{"compound": "MoSeTe", "space_group": "R3m", "system": "shear strain of +6.75% between the [1-100] and [11-20] directions", "method": "PBE+D3(BJ)", "mean NN distance [Å]": 2.575, "min. Te–1NN distance [Å]": 2.687, "longest Te–neighbour distance in the first coordination sphere [Å]": 2.735}
{"compound": "BiIn2Al2As2Sb", "space_group": "Pmm2", "system": "uniaxially strained by -3% along [010]", "method": "DFT-LDA", "energy difference ΔE with respect to the unstrained lattice [meV/atom]": 5.796, "axial stress under uniaxial loading (tensile positive) [GPa]": -2.231}
{"compound": "GaCuAsBr", "space_group": "I2_12_12_1", "method": "HSE", "computed VBM–CBM gap [eV]": 1.0}
{"compound": "Zn4MgSSe4", "space_group": "Imm2", "method": "GGA-PBEsol", "density [g/cm^3]": 4.689, "mean NN distance [Å]": 2.425, "a-axis lattice constant [Å]": 3.981, "b [Å]": 3.995, "c lattice constant [Å]": 28.22, "mean Zn-site bond distance (CN = 4) [Å]": 2.431}
{"compound": "In2Li2SiGe3O12", "space_group": "P1", "method": "revTPSS", "harmonic average of the effective mass of holes over crystal directions [m0]": 2.721}
{"compound": "SnZrSe4", "space_group": "Cmmm", "method": "GGA-PBEsol", "DOS near E_F (about ±0.2 eV) [states/eV per atom]": 0.193}
{"compound": "Ni3Co3P2As4", "space_group": "Cm", "system": "(010)-plane biaxial strain: -0.8%", "method": "r²SCAN", "DOS near E_F (about ±0.4 eV) [states/eV per atom]": 0.416}
{"compound": "GeSi14C", "space_group": "P3m1", "method": "r²SCAN", "DOS near E_F (about ±0.4 eV) [states/eV per atom]": 0.056}
{"compound": "In2MgS2Se2", "space_group": "C2", "method": "GGA-PBEsol", "density [g/cm^3]": 4.291, "mean NN distance [Å]": 2.501, "a-axis lattice constant [Å]": 8.009, "b [Å]": 11.28, "c lattice constant [Å]": 5.663, "conventional-cell β [°]": 133.9}
{"compound": "Cd3BaTe4", "space_group": "Pm-3m", "method": "MACE-MPA-0 (machine-learned potential)", "bulk modulus [GPa]": 35}
{"compound": "Au3TlNI", "space_group": "P3m1", "method": "GGA-PBE", "computed minimum direct energy gap [eV]": 0.530}
{"compound": "CdMnTe2", "space_group": "Pmmm", "method": "GGA-PBEsol", "a-axis lattice constant [Å]": 4.109, "b [Å]": 4.134, "c lattice constant [Å]": 5.872, "density [g/cm^3]": 7.035, "mean NN distance [Å]": 2.914}
{"compound": "FeMoPBi", "space_group": "P3m1", "system": "shear strain of +1.12% between the [0001] and [1-100] directions", "method": "MACE-MPA-0 (machine-learned potential)", "energy difference ΔE with respect to the unstrained lattice [meV/atom]": 0.218, "shear stress [GPa]": 0.375}
{"compound": "rock-salt LiCl", "space_group": "Fm-3m", "system": "+2% biaxial strain in the (001) plane", "method": "r²SCAN", "energy difference ΔE with respect to the unstrained lattice [meV/atom]": 2.551, "average in-plane stress (σ_xx + σ_yy)/2 (tensile > 0) [GPa]": 1.164}
{"compound": "Zn4SnSiO8", "space_group": "I-4", "method": "r²SCAN", "electron effective mass [m0]": 0.29}
{"compound": "Ni3CoFe2Mn2", "space_group": "P4mm", "method": "GGA-PBEsol", "remark": "doubtful", "DOS near E_F (about ±0.2 eV) [states/eV per atom]": 1.200, "spin polarisation in the vicinity of the Fermi level [%]": 23.80, "maximum site-projected spin moment [μB]": 2.386}